Calculations on the molecular O₂ interstitial defect in low-density a-InGaZnO₄ (5.53 g/cc) (mean over sites beside voids) with HISS (remark: a learned potential made the glass; not checked against measurements; it may sooner change its charge at most sites; a lower hop is often missed; one hop doesn't show how mobile it is) yield a lowest single-hop migration barrier of O₂ in charge state 0 of 1.66 eV.

Calculations on V_O in amorphous In-Ga-Sn-O (In:Ga:Sn = 4:1:1 at. ratio) (mean over sites) with DD-PBE0 (remark: a learned potential made the glass; not checked against measurements) yield a lowest single-hop barrier, charge +2, vacancy moving of 0.72 eV.

Calculations on H_O in a-SnZnO (Sn:Zn = 1:1) (mean over sites) with HSE06 (relaxed in HSE06) (remark: a learned potential made the glass; not checked against measurements; only 4 of 12 sites gave a value) yield a lowest barrier for a single H hop between metal atoms, charge state +1 of 1.16 eV.

With HISS, we obtain for a single Cl-for-O substitution in an amorphous oxide with cation composition In:Ga:Zn = 1:1:4 (mean over sites) (remark: a learned potential made the glass; not checked against measurements; a lower hop is often missed; one hop doesn't show how mobile it is) a lowest energy barrier for one Cl jump between sites at charge state +1 of 1.35 eV.

With HISS, we obtain for H_O in a-InWO (In:W = 5:1) (mean over sites) (remark: a learned potential made the glass; not checked against measurements; in r2SCAN it would probably ionise first at some sites) a lowest activation energy for one-step transfer of H from metal to oxygen forming OH, charge +1 of 1.34 eV and a lowest barrier for a single H hop between metal atoms, charge state +1 of 1.35 eV.